Calculated properties

* monoclinic Cr3Se4 in C2/m, monoclinic, ε_[010] = -2%, uniaxial: PBE DOS near EF (about ±0.2 eV) 0.328 states/eV per atom, spin polarization near the Fermi level 67.88 %, maximum spin magnetic moment on a single atom 3.357 μB, E_strain 2.379 meV atom⁻¹, longitudinal stress in uniaxial tension (+) or compression (−) -1.863 GPa [observed: unstrained Cr3Se4 (C2/m): ordered moment = 4 μB (for Cr, 4.2 K, Cr I site)]
* LuGaAl2S6 in R3: PET-MAD-S 1.6 (machine-learned potential) c44 34.88 GPa, isotropic Poisson ratio (VRH) 0.334, isotropic aggregate VP 5.638 km/s, speed of sound (shear waves, polycrystal) 2.815 km/s, Debye temperature from elastic constants 351.9 K
* Mo2SeTe3 in P-6m2, hexagonal: rev-vdW-DF2 hole effective mass (harmonic mean over directions) 1.483 m_e
* ZrTiO4 (zirconium titanate) in Cm, monoclinic, uniaxially strained by +1.6% along [010], zero transverse strain: PET-OMAD-S (machine-learned potential) E_strain 2.438 meV atom⁻¹, longitudinal stress in uniaxial tension (+) or compression (−) 3.613 GPa
* Mn6AlSn in P-6m2, hexagonal: PET-OMat-S (machine-learned potential) (remark: not the ground state) bulk modulus B0 92 GPa
* β-mercury(II) sulfide in F-43m, cubic: PET-OMat-S (machine-learned potential) bulk modulus B0 47 GPa [observed: HgS (α (cinnabar), P3121): bulk modulus = 19.4 GPa (298 K)]
* LiF (lithium fluoride): PBEsol theoretical band gap 9.1 eV [observed: band gap = 13.6 eV (direct)]
* CdB4Ga in Pmmm, orthorhombic: PBEsol ΔHf 0.5 eV atom⁻¹